Compound; Symmetry; Case; Method; Remark; Result; experiment
Ti2W5C3N4; P3m1; O substituting for N (site 3 of 4), 25% O; PBEsol; -; electronic density of states near the Fermi level (within about 0.4 eV) 0.380 states/eV per atom; -
Ca5SbP2; Fmmm; Bi substituting for P, 1 in 8; r²SCAN; -; electronic density of states near the Fermi level (within about 0.4 eV) 0.275 states/eV per atom; -
Al1 Au1; Pnma; Zn atom occupying an Al lattice site, 12.5% Zn; N12; -; electronic density of states near the Fermi level (within about 0.4 eV) 0.238 states/eV per atom; -
Mo2 Si5 Ti4; C2/c; As atom occupying a Si lattice site (next to 4 Mo, 2 Si and 4 Ti), 1 in 20; HSE06; -; electronic density of states near the Fermi level (within about 0.4 eV) 0.318 states/eV per atom; -
Ag1 Rh1 Sr4; C2/c; -; HSE06; -; electronic density of states near the Fermi level (within about 0.4 eV) 0.501 states/eV per atom; -
inverse trirutile WV₂O₆; -; Ir atom occupying a vanadium lattice site, 1 in 8; r²SCAN; -; "electronic density of states near the Fermi level (within about 0.4 eV) 0.286 states/eV per atom; spin polarization ratio near the Fermi energy 96.03 %; total magnetization of the cell 14 μ_B; maximum atom-resolved spin moment 1.604 μ_B"; -
Sn4Si4C3Ge5; P1; Bi substituting for Ge (site 1 of 5), 1 in 10; LDA; -; electronic density of states near the Fermi level (within about 0.4 eV) 0.157 states/eV per atom; -
Bi1 La3 N1 P1; P2₁/m; neutral La vacancy defect (5-fold site), 24-atom cell; r²SCAN; -; electronic density of states near the Fermi level (within about 0.4 eV) 0.534 states/eV per atom; -
D03 Fe3Ga; Fm-3m; -; rVV10; -; "electronic density of states near the Fermi level (within about 0.4 eV) 1.030 states/eV per atom; spin polarization ratio near the Fermi energy -32.91 %; maximum atom-resolved spin moment 2.378 μ_B"; ordered moment 2.18 μB (for Fe, 298 K, site D)
Mn2Fe2Co; I4/mmm; Mg substituting for Mn, 1 in 10; r²SCAN; doubtful; "electronic density of states near the Fermi level (within about 0.4 eV) 0.506 states/eV per atom; spin polarization ratio near the Fermi energy 17.21 %; total magnetization of the cell 50.83 μ_B; maximum atom-resolved spin moment 3.357 μ_B"; -
C2 Nb1 Ta1; P31m; neutral Nb vacancy defect (3-fold site), 36-atom cell; r²SCAN+SOC; -; electronic density of states near the Fermi level (within about 0.4 eV) 0.349 states/eV per atom; -
TaMo15; Pm-3m; -; r²SCAN; -; electronic density of states near the Fermi level (within about 0.4 eV) 0.553 states/eV per atom; -
Mo₂GaC MAX phase; P6₃/mmc; vanadium atom occupying a Mo lattice site, 1 in 16; HSE06; -; electronic density of states near the Fermi level (within about 0.4 eV) 0.440 states/eV per atom; -
Br5 I1 Mo1 Rb2; I4mm; neutral Mo vacancy defect, 36-atom cell; r²SCAN; -; "electronic density of states near the Fermi level (within about 0.4 eV) 0.320 states/eV per atom; spin polarization ratio near the Fermi energy 74.61 %; total magnetization of the cell 6.002 μ_B; maximum atom-resolved spin moment 1.660 μ_B"; -
Al3 Rh2; P3̄m1; neutral Al vacancy defect (6-fold site), 30-atom cell; HSE06; -; electronic density of states near the Fermi level (within about 0.4 eV) 0.418 states/eV per atom; -
Ge2 Mn1 Pd1 Sr1; I4̄m2; neutral Mn-on-Pd antisite, 25-atom cell; PBEsol; doubtful; "electronic density of states near the Fermi level (within about 0.4 eV) 0.561 states/eV per atom; maximum atom-resolved spin moment 3.157 μ_B"; -
ScAuGa; P-6m2; Hg substituting for Ga, 1 in 12; r²SCAN; -; electronic density of states near the Fermi level (within about 0.4 eV) 0.438 states/eV per atom; -
spinel LiCo₂O₄; -; -; r²SCAN+rVV10; -; "electronic density of states near the Fermi level (within about 0.4 eV) 0.654 states/eV per atom; spin polarization ratio near the Fermi energy -75.60 %; maximum atom-resolved spin moment 0.379 μ_B"; -
Cu4Zn3; R-3; Al substituting for Zn, 8.33% Al; HSE06; -; electronic density of states near the Fermi level (within about 0.4 eV) 0.219 states/eV per atom; -
Sc6InGa5; Immm; neutral Sc-on-Ga antisite (site 2 of 3), 24-atom cell; HSE06; -; electronic density of states near the Fermi level (within about 0.4 eV) 0.538 states/eV per atom; -
Pd14 Sn1 Ti1; P4/mmm; neutral Pd vacancy defect (site 2 of 5), 32-atom cell; PBEsol; -; electronic density of states near the Fermi level (within about 0.4 eV) 1.027 states/eV per atom; -
Co8Ni; I4/mmm; neutral C interstitial, 27-atom cell; HSE06; doubtful: the cells may be in different spin or electronic states, so their differences needn't come from the stated change; "electronic density of states near the Fermi level (within about 0.4 eV) 0.293 states/eV per atom; spin polarization ratio near the Fermi energy -35.84 %; total magnetization of the cell 46.88 μ_B; maximum atom-resolved spin moment 2.128 μ_B"; -
1T-NbSe₂; -; Pb atom occupying a Nb lattice site, 25% Pb; rVV10; -; electronic density of states near the Fermi level (within about 0.4 eV) 0.430 states/eV per atom; -
η-Nb₃Cr₃C; -; Ti atom occupying a Nb lattice site, 1 in 12; PBEsol; doubtful: the average over energy may be far from the value at the Fermi level itself, and can even change the other way; electronic density of states near the Fermi level (within about 0.4 eV) 0.782 states/eV per atom; -
NiPt; P2/m; neutral Pt vacancy (site 2 of 3), 36-atom cell; r²SCAN; -; "electronic density of states near the Fermi level (within about 0.4 eV) 0.948 states/eV per atom; spin polarization ratio near the Fermi energy -52.47 %; total magnetization of the cell 21.07 μ_B; maximum atom-resolved spin moment 1.016 μ_B"; -
Ba1 In8 Mg4; C2/m; neutral In-on-Mg antisite (site 1 of 2), 26-atom cell; r²SCAN; -; electronic density of states near the Fermi level (within about 0.4 eV) 0.369 states/eV per atom; -
Mg4 Sr1 Zn1; Pmma; neutral Mg vacancy defect (next to 8 Mg, 2 Sr and 2 Zn), 24-atom cell; rev-vdW-DF2; -; electronic density of states near the Fermi level (within about 0.4 eV) 0.516 states/eV per atom; -
Ag1 Au1; P3̄m1; neutral Ar at an interstitial site, 36-atom cell; HSE06; doubtful; electronic density of states near the Fermi level (within about 0.4 eV) 0.263 states/eV per atom; -
C2 Hf3 Si1; P6₃/mmc; Ge atom occupying a Si lattice site, 12.5% Ge; r²SCAN; -; electronic density of states near the Fermi level (within about 0.4 eV) 0.261 states/eV per atom; -
Mo1 Nb14 Rh1; P4/mmm; neutral Nb vacancy defect (site 2 of 5), 32-atom cell; mBEEF; -; electronic density of states near the Fermi level (within about 0.4 eV) 0.971 states/eV per atom; -
ZrRhAl5; P4/mmm; Zn substituting for Al (12-fold site), 5% Zn; r²SCAN+SOC; -; electronic density of states near the Fermi level (within about 0.4 eV) 0.258 states/eV per atom; -
Ni6CuAl5; Immm; -; r²SCAN; -; electronic density of states near the Fermi level (within about 0.4 eV) 0.489 states/eV per atom; -